First-principles data

an adsorbate layer of C<sub>2</sub>H<sub>5</sub> on RuAl(100) with Al termination (1.07 nm² cell) was studied in rev-vdW-DF2 (remark: not checked against measurements; a forced packing, past saturation), where its ΔE<sub>f</sub> per adsorbate at 10.2 nm^-2 vs. CH<sub>4</sub>(g) and H<sub>2</sub>(g), mean equals 1.91 eV and its ΔE<sub>f</sub> per adsorbate at 11.2 nm^-2 vs. CH<sub>4</sub>(g) and H<sub>2</sub>(g), mean equals 2.29 eV.
Within transition-state theory on ωB97M(2)//PBE0-D3(BJ), the gas-phase reaction SeH(NHtBu) → Se + tBuNH2 (remark: not checked against measurements; the products need a change of spin) is found to have a common logarithm of the unimolecular rate coefficient in the high-pressure limit (s⁻¹), 200 °C of -2.8, a common logarithm of the unimolecular rate coefficient in the high-pressure limit (s⁻¹), 300 °C of 0.0 and a common logarithm of the unimolecular rate coefficient in the high-pressure limit (s⁻¹), 400 °C of 2.0.
Within RPBE//rev-vdW-DF2, conversion of the ring substituent C(CH)(CH<sub>3</sub>) to C(C)(CH<sub>3</sub>) in adsorbed cyclo[C(C(CH)(CH<sub>3</sub>))CHCHC(CH<sub>2</sub>)CHCH] by O*, with formation of OH*, on Ru(0001) (remark: not checked against measurements) is found to have a ΔE<sub>r</sub> (each adsorbed species calculated separately) of 0.28 eV.
Br at the N position (Br<sub>N</sub>) in monoclinic InAl<sub>7</sub>N<sub>8</sub> (space group Cm) (an ordered alloy, on the 2a site with 4 Al neighbours at a mean 1.94 Å) was studied in HSE06 hybrid DFT (remark: this charge state isn't settled), where its nearest-neighbour Br–Al distance, charge state +2 equals 2.42 Å, its off-center displacement of Br (charge state +2) equals 0.13 Å, its nearest-neighbour Br–Al distance, charge state 0 equals 2.40 Å and its off-center displacement of Br (charge state 0) equals 0.12 Å.
Within PBEsol on r²SCAN+rVV10 geometries, an isolated slab with 8 metal-atom layers built from bulk ferroelectric Pca21 ZrO<sub>2</sub> in the (101) orientation (polar axis c, at +1.5% biaxial strain, with 1 × (OH⁻ added on the positive face and H⁺ added on the negative face) per 38 Å² cell) (remark: not checked against measurements; sensitive to the arrangement of H) is found to have a vacuum-level shift on going from the negatively to the positively polarised face of 1.27 eV.
Within rev-vdW-DF2, single Mg atom on free-standing monolayer 1H-TaS<sub>2</sub> with one S of the top layer substituted by O (where it lands from above) is found to have a net atomic charge of Mg from Bader analysis of 1.64 e, a Hirshfeld moment on Mg of 0.00 μ_B, a net spin moment of 0 μ_B, a d<sub>min</sub>(Mg–O) of 1.93 Å, a d<sub>min</sub>(Mg–S) of 2.40 Å and a d<sub>min</sub>(Mg–Ta) of 3.12 Å.
Within one-shot HSE06 on r²SCAN+rVV10 orbitals and geometries, an isolated slab with 5 metal-atom layers built from bulk ferroelectric Pca21 HfO<sub>2</sub> in the (111) orientation (polar axis c, with 2 × (F⁻ added on the positive face and O replaced by F on the negative face) per 45 Å² cell) (remark: not checked against measurements; the k-mesh can miss a band edge) is found to have an ionisation potential at the positive polar surface of 7.26 eV, an ionization potential (IP) of the negative polar face of 7.21 eV, an EA of the positively polarized surface of 1.42 eV, a χ (P⁻ surface) of 1.37 eV and a calculated band gap (counting any surface states) of 5.84 eV.
Within RPBE//rev-vdW-DF2, the decomposition of surface-bound CH<sub>3</sub>C(CH<sub>2</sub>)CH<sub>3</sub> to surface-bound CH<sub>3</sub>C(CH<sub>2</sub>)CH<sub>2</sub> and hydrogen adatom on Mo(111) (remark: not checked against measurements) is found to have a ΔE<sub>r</sub> (each adsorbed species calculated separately) of -0.40 eV.
gaseous Ni(Me-amd)2 (Me-amd: N,N'-dimethylacetamidinato) was studied in ωB97M-V//PBE0-D3(BJ), where its multiplicity (2S + 1) of the ground state equals 1.
Within ωB97M-V//r²SCAN+rVV10, the etch reaction LaF3(s) + NH3(g) → LaF3(NH3)(g) of bulk LaF3 (space group P-3c1) (remark: only r2SCAN+rVV10 has a lab check's verdict) is found to have a net reaction energy per atom removed of 3.76 eV.
Within PBE0-D3(BJ)//ωB97X-D3(BJ), the gas-phase dissociative electron attachment e⁻ + MeNHNH2 → CH3NNH2⁻ + H (parent molecule: methylhydrazine) (remark: not checked against measurements) is found to have a thermochemical threshold at 0 K of 3.39 eV.
Within PBEsol on HSE06 geometries, a C–vacancy defect pair (C<sub>O</sub>–Vac<sub>O</sub>) in corundum (alumina) (charge -1, spin 1/2, about C1 symmetry, nucleus: Al with 5 O at 1.86 to 1.97 Å, with the most spin) is found to have a ²⁷Al quadrupolar coupling constant of 4.08 MHz and a spin-up minus spin-down electron count in the atom's Voronoi cell of 0.264 electrons.
As measured, NiSi (Pnma) has a work function of 4.84 eV. orthorhombic nickel monosilicide(102) (space group Pnma) (outer planes as cut: Ni/Si/Ni/Si2 at depths of 0.0/0.5/0.6/0.9 Å, axes: 5.2 × 3.4 × 5.6 Å) was studied in RPBE//rev-vdW-DF2 (remark: not checked against measurements), where its work function equals 4.48 eV.
Within CCSD(T)//PBE0-D3(BJ), the gas-phase reaction Si(nPr)(OMe)3 + H2O → Si(OH)(OMe)3 + C3H8 (remark: not checked against measurements; the barrier from the reactants' complex may be much higher) is found to have a Δ‡H (one step, 298 K, from separated reactants) of 170.3 kJ/mol.
Within LAK on r²SCAN geometries, an O atom (bonded to 2 In, 1 Ga and 1 Zn; 3.79 Å from the defect) at an O vacancy holding one H (charge +1; as H on metal; the missing O was bonded to 1 In, 1 Ga and 1 Zn; nearest metals Zn at 1.7 Å, Ga at 2.0 Å, In at 2.6 Å, Ga at 3.1 Å and Ga at 3.2 Å) in amorphous indium gallium zinc oxide with an atomic ratio of In:Ga:Zn = 1:3:2 (remark: such values missed their lab check; a learned potential made the glass; the sign means little, as η is near 1) is found to have a ¹⁷O quadrupolar coupling constant C_Q of 2.82 MHz.
Within RPA@PBEsol//r²SCAN+rVV10, InMe3 adsorbed on β-Si3N4(0001) with 6.0 NH2 and 6.0 NH per nm² (coverage 0.67 per nm², intact) (remark: not checked against measurements) is found to have an adsorption energy E<sub>ads</sub> (negative = exothermic) of -0.88 eV.
SiCl<sub>3</sub>CH<sub>3</sub> adsorbed on the Si-terminated (10-11) surface of hexagonal MoSi<sub>2</sub> was studied in r²SCAN+rVV10//rev-vdW-DF2 (remark: the same calculation in rev-vdW-DF2 missed its lab check on binding energies), where its G<sub>ads</sub> (harmonic), 10 Pa, 200 °C equals 0.73 eV, its G<sub>ads</sub> (harmonic), 10 Pa, 300 °C equals 0.97 eV and its G<sub>ads</sub> (harmonic), 10 Pa, 400 °C equals 1.21 eV.
Within a collision-limit estimate on r²SCAN-D4//PBE0-D3(BJ), the gas-phase reaction AlCl2(OiPr) → AlCl(OiPr) + Cl (remark: not checked against measurements) is found to have a log10 of an upper bound on the high-pressure rate constant in s⁻¹ at 200 °C of -36.0, a log10 of an upper bound on the high-pressure rate constant in s⁻¹ at 300 °C of -26.8 and a log10 of an upper bound on the high-pressure rate constant in s⁻¹ at 400 °C of -20.3.
The band of the Si-Si stretch of SiH3 bonded to Si (one mode per cell) at the reacting site after the step Si2H6(g) → Si2H5* + H* (at neighbouring atoms of two dimers in one row (bare Si and bare Ge)) on clean 2×1-reconstructed Si(001) surface (2.4 nm² cell) was studied in DFT (PBEsol) (remark: the product may have lower forms), where its mean internuclear distance r of the bonds taking part in the stretch equals 2.355 Å.
Within RPBE on rescaled PBEsol geometries, a self-supporting film (orientation (111), thickness 0.73 nm) of cubic cobalt aluminide (space group Pm-3m) (9 atomic layers, both faces Al-terminated, 300 K, current along [1-21]) (remark: not checked against measurements) is found to have a ballistic conductance per unit width G/W of 6.20 G₀/nm, an area-specific ballistic conductance G<sub>bal</sub>/A of 0.644 ×10¹⁵ S/m², a Sharvin conductance per unit area relative to the bulk value of 1.50 and a conductivity normalised by its bulk value at the same constant τ of 1.31.
Within PBEsol + Boltzmann transport with a constant relaxation time, orthorhombic BaPtIn<sub>2</sub> (space group Cmcm) (r2SCAN structure, axes a < c < b) (remark: the same calculation in r2SCAN missed its lab check on Hall coefficients for a constant mean free path; the mean Hall coefficient's sign depends on the scattering that is assumed) is found to have a 295 K ordinary Hall coeff. (low field, B along a, − for electrons, + for holes) of -2.28 ×10⁻¹⁰ m³/C, an ordinary R<sub>H</sub> (B ∥ b, B → 0, 295 K) of 5.49 ×10⁻¹⁰ m³/C, a low-field ordinary R<sub>H</sub> (295 K, H ∥ c) of 0.698 ×10⁻¹⁰ m³/C and a direction-averaged initial slope dρ_H/dB of the ordinary Hall resistivity at 295 K (negative if electron-like) of 1.30 ×10⁻¹⁰ m³/C.
An O atom (bonded to 3 In at 2.06 to 2.09 Å) (the lower in coupling of 2 such) in amorphous indium gallium zinc oxide with an atomic ratio of In:Ga:Zn = 4:1:1 (defect-free, quenched sample 1) was studied in r2SCAN meta-GGA (remark: such values missed their lab check; a learned potential made the glass), where its ¹⁷O quadrupolar coupling constant C_Q equals 3.37 MHz and its quadrupolar asymmetry parameter η<sub>Q</sub> equals 0.42.
Within r²SCAN+rVV10, GaN (wurtzite), B content 25% of cation sites (stress-free, one quasi-random Ga36B12N48 cell, single domain) (remark: this method missed its lab check) is found to have a piezoelectric tensor component d<sub>33</sub> of 0.4 pm/V, a piezoelectric tensor component d<sub>31</sub> of -0.7 pm/V, a piezoelectric tensor component d<sub>15</sub> of -1.5 pm/V and a thin-film piezoelectric coefficient d33,f along c, substrate-clamped of -0.02 pm/V.
Fe on Ag's site at the coherent twin boundary on (111) in Ag (space group Fm-3m) was studied in RPBE on r²SCAN geometries (remark: not checked against measurements; an electronic state is unsure), where its E<sub>seg</sub> at the site nearest the fault plane, negative for binding equals 0.019 eV and its minimum segregation energy among sites near the fault, negative if attractive equals 0.005 eV.
Within vdW-DF2, SiMe3(NEt2) adsorbed on bare W(110) (coverage 0.88 per nm², intact) (remark: the same calculation in r2SCAN+rVV10 missed its lab check) is found to have an adsorption energy E<sub>ads</sub> (negative = exothermic) of -0.57 eV.
Within r2SCAN meta-GGA, Sc-doped antipolar orthorhombic Pbca ZrO<sub>2</sub> with 6.25% Sc on the cation sites and 1.56% charge-compensating O vacancies on the O sites (clamped to the polar phase's (001) plane at -2% biaxial strain, in its own lowest orientation, one quasi-random Zr30Sc2O63 cell) (remark: not checked against measurements) is found to have a short lattice constant of the pseudocubic cell of 4.969 Å, a middle pseudocubic lattice parameter of 5.171 Å and a long-axis lattice parameter of the pseudocubic cell of 5.273 Å.
Within rev-vdW-DF2//r²SCAN+rVV10, the reaction SiHCl3 → SiHCl2* + Cl* (opening one of the surface's Si-Ge bonds) on Si<sub>0.5</sub>Ge<sub>0.5</sub>(100)-(2×1) slab with one Cl adsorbed on each atom of the surface dimers (1.22 nm² cell) (remark: r2SCAN+rVV10 missed its lab check on barriers; a lower path may exist; one random arrangement of the alloy) is found to have an activation energy from the adsorbed state of 2.50 eV and an E<sub>TS</sub> relative to the separated reactants of 2.25 eV.
an As dangling bond (backed by one Al, one Ga and one In) near the interface of Al2O3 on As-terminated In0.5Ga0.5As(001) (1.0 Å into the In0.5Ga0.5As from interface 2, the lower As-terminated (001) face of In0.5Ga0.5As against Al2O3, total charge 0, reaction: As-H + HF → As-F + H2) was studied in RPBE (remark: one path at one site in one model; an end point may not be fully relaxed; more than one step, with one saddle converged; not checked against measurements), where its energy of the transition state with respect to a lone neutral passivated site and a free HF molecule equals 1.40 eV.
Within r2SCAN meta-GGA, interstitial B (B<sub>i</sub>) in monoclinic GaAl<sub>7</sub>N<sub>8</sub> (space group Cm) (an ordered alloy) is found to have a nearest-neighbour B–N distance, charge state +3 of 1.49 Å, a nearest-neighbour B–N distance, charge state +2 of 1.58 Å, a nearest-neighbour B–N distance, charge state +1 of 1.66 Å, a nearest-neighbour B–N distance, charge state 0 of 1.33 Å and a nearest-neighbour B–N distance, charge state -1 of 1.39 Å.
trigonal Li<sub>5</sub>In<sub>4</sub> (space group P-3m1) (r2SCAN structure) was studied in HSE06 hybrid DFT, where its ⟨v<sub>F</sub>⟩ equals 11.0 ×10⁵ m/s.
Within r²SCAN+rVV10, HfCl<sub>4</sub> over fluorinated β-Ga<sub>2</sub>O<sub>3</sub>(010) bearing F at 2.9 nm⁻² in terminal and 8.7 nm⁻² in bridging sites (coverage 0.73 per nm², intact) (remark: not checked against measurements; the surface is metastable, as it has a lower form; at best metastable, as a reacted form is lower in r2SCAN+rVV10; a bond of the surface opens) is found to have an adsorption energy E<sub>ads</sub> (negative = exothermic) of -2.27 eV.
Within HSE06 ΔSCF on r²SCAN geometries, an O atom (neighbours Ga at 1.88 Å (which has 5 O), In at 2.05 Å (6 O), In at 2.18 Å (6 O); 2.75 Å from the defect) at interstitial H (charge -1; as H on metal; nearest metals Ga at 1.5 Å, Ga at 2.6 Å, Ga at 2.9 Å, In at 2.9 Å and In at 3.3 Å) in amorphous In-Ga oxide (In:Ga = 2:1) (remark: not checked against measurements; a learned potential made the glass; usually not the lowest form at this charge; includes a lasting rearrangement of the glass; without the cell's charged background, about 0.2 eV higher per unit of positive charge) is found to have an O 1s XPS binding energy shift vs. the mean over O atoms in the defect-free film of -0.90 eV.